Simulation summary

Fe4TiSc(110) surface [F-43m], top layer 2 Fe, then ScTiFe2 | r2SCAN meta-GGA | work function φ: 3.83 eV
Cr2Zr(010) surface [Cmcm], top layer Cr, then 2 Zr | r2SCAN meta-GGA | work function φ: 3.70 eV
Ga4Pt2Sc3(31-3) surface [C2/m], top layer Ga4Pt2Sc3, then Ga4Pt2Sc3 | r2SCAN meta-GGA | work function φ: 4.34 eV
InRhHfMg(001) surface [P4mm], top layer Mg, then Rh | r2SCAN meta-GGA | work function φ: 3.06 eV
Ir3Ba2O10(20-1) surface [C2/m], top layer O, then Ir | r2SCAN meta-GGA | work function φ: 6.11 eV
Magnéli phase V5O9(001) surface [P-1], top layer O, then V2O | r2SCAN meta-GGA | work function φ: 4.43 eV
Ga10IrLa2(001) surface [I4/mmm], top layer La, then Ga | r2SCAN meta-GGA | work function φ: 2.85 eV
Cr3Ga [Pm-3n], (110) surface, ending in 2 Cr over Cr | r2SCAN meta-GGA | work function φ: 3.91 eV
RhFeTi2Sb2(01-12) surface [R3m], top layer 2 Sb, then FeRh | r2SCAN meta-GGA | work function φ: 4.85 eV
Nb3Se4 [P63/m], (11-20) surface, ending in half a plane of Se over Nb | r2SCAN meta-GGA | work function φ: 4.74 eV
Co2CaGeSi(101) surface [I4mm], top layer Ca, then Co | r2SCAN meta-GGA | work function φ: 2.50 eV
Al3Ca8(010) surface [P-1], top layer half a layer of Ca, then Al and 2 Ca | r2SCAN meta-GGA | work function φ: 3.01 eV
Ru3LaB2(0001) surface [P6/mmm], top layer half a layer of Ru, then LaB2 | r2SCAN meta-GGA | work function φ: 3.61 eV
Ru2LaSi2(103) surface [I4/mmm], top layer Ru, then Si | r2SCAN meta-GGA | work function φ: 3.91 eV
MnV(100) surface [Pm-3m], top layer V, then Mn | r2SCAN meta-GGA | work function φ: 3.38 eV
Al2Ga4La3(100) surface [C2/m], top layer half a layer of La, then Ga | r2SCAN meta-GGA | work function φ: 3.21 eV
InCu4Tb(111) surface [F-43m], top layer In, then Cu | r2SCAN meta-GGA | work function φ: 4.64 eV
Ti6AlSi [P-6m2], (10-10) surface, ending in TiAl over 2 Ti | r2SCAN meta-GGA | work function φ: 4.12 eV
titanium monoarsenide(10-10) surface [P63/mmc], top layer As (out of Ti2As), then 2 Ti (out of Ti2As) and 2 As | r2SCAN meta-GGA | work function φ: 4.38 eV
SrIr2 [Fd-3m], (100) surface, ending in 2 Ir over Sr | r2SCAN meta-GGA | work function φ: 4.12 eV
CoSn-type PbRh(10-10) surface, top layer half a layer of PbRh, then Pb | r2SCAN meta-GGA | work function φ: 3.97 eV
Y4C5(110) surface [Pbam], top layer C, then C and Y | r2SCAN meta-GGA | work function φ: 3.55 eV
NiCo7(111) surface [Fm-3m], top layer Co3Ni, then 4 Co | r2SCAN meta-GGA | work function φ: 4.98 eV
CsCl-type CaPd [Pm-3m], (100) surface, ending in half a plane of Pd over Ca | r2SCAN meta-GGA | work function φ: 4.01 eV